{"formula": "BiCoLa4", "sg": "C2/c, No. 15", "xc": "r2SCAN", "mean La Bader volume [Å^3]": 29.1, "mean Co Bader volume [Å^3]": 27.9, "mean Bi Bader volume [Å^3]": 44.6}
{"formula": "Au5AgBa8", "sg": "I-4, No. 82", "xc": "r2SCAN", "elastic tensor component C11 [GPa]": 43.1, "elastic tensor component C12 [GPa]": 13.2, "elastic tensor component C13 [GPa]": 13.9, "elastic tensor component C33 [GPa]": 42.7, "elastic tensor component C44 [GPa]": 3.8, "elastic tensor component C66 [GPa]": 2.0}
{"formula": "ZnAgIrMg", "sg": "F-43m, No. 216", "case": "Mössbauer signal from 193Ir nuclei", "xc": "r2SCAN", "Ir isomer shift δ (vs. Ir metal) [mm/s]": -0.12, "Ir quadrupole splitting [mm/s]": 0.00}
{"formula": "FeCr", "sg": "Cmme, No. 67", "xc": "r2SCAN", "principal component of the electric field gradient at the chromium site [×10²¹ V/m²]": 0.75, "quadrupole asymmetry parameter for chromium": 0.79, "abs(C_Q) for Cr [MHz]": 2.73, "highest ν_NQR(Cr) [MHz]": 1.50, "principal component of the electric field gradient at the iron site [×10²¹ V/m²]": 1.01, "quadrupole asymmetry parameter for iron": 0.44}
{"formula": "CrMgTl2F6", "sg": "I4/mmm, No. 139", "xc": "r2SCAN+U", "absolute value of the spin moment μ_S at the Cr site (SOC included) [μ_B]": 3.14, "net spin magnetisation including spin-orbit coupling [μB per formula unit]": 4.00}
{"formula": "Ni7Hf3P4", "sg": "C2/m, No. 12", "xc": "r2SCAN", "unscreened free-carrier plasma energy ħω_p [eV]": 2.28, "lowest principal unscreened plasma frequency [eV]": 1.85, "ħω of the lowest plasmon [eV]": 20.58, "solar absorptance of an opaque sample [%]": 48, "VLT (10 nm film) [%]": 24, "bandwidth of hyperbolic dispersion [eV]": 0.00}
{"formula": "BaCdBi2", "sg": "I4/mmm", "xc": "r2SCAN+rVV10", "heat of formation [eV atom⁻¹]": -0.67}
{"formula": "CuBa3Sb2O9", "sg": "C2/m, No. 12", "xc": "r2SCAN", "remark": "elastically unstable", "elastic tensor component C44 [GPa]": 3.5, "elastic tensor component C55 [GPa]": 73.8, "elastic tensor component C66 [GPa]": 54.5, "elastic tensor component C15 [GPa]": 7.0, "elastic tensor component C25 [GPa]": 16.1, "elastic tensor component C35 [GPa]": 13.8}
{"formula": "YWN3", "sg": "Ama2", "xc": "r2SCAN", "B/G": 1.98, "longitudinal acoustic velocity [km s⁻¹]": 5.62, "shear sound velocity [km s⁻¹]": 3.08, "Debye velocity [km s⁻¹]": 3.44, "Debye temperature [K]": 417, "glass limit of κ_lat [W m⁻¹ K⁻¹]": 1.1}
{"formula": "AlCuCaGe2", "sg": "I-4m2, No. 119", "xc": "r2SCAN", "principal component of the electric field gradient at the germanium site [×10²¹ V/m²]": 9.11, "quadrupole asymmetry parameter for germanium": 0.14, "abs(C_Q) for Ge [MHz]": 43.2, "highest ν_NQR(Ge) [MHz]": 7.18}
{"formula": "Pd5NaAs2", "sg": "Immm, No. 71", "xc": "r2SCAN", "principal component of the electric field gradient at the sodium site [×10²¹ V/m²]": 0.29, "quadrupole asymmetry parameter for sodium": 0.23, "abs(C_Q) for Na [MHz]": 0.720, "highest ν_NQR(Na) [MHz]": 0.363, "principal component of the electric field gradient at the arsenic site [×10²¹ V/m²]": 11.5, "quadrupole asymmetry parameter for arsenic": 0.58}
{"formula": "Cu5O8Se2Cl2", "sg": "P2_1/c, No. 14", "xc": "r2SCAN", "electron effective mass [m_0]": 16.00}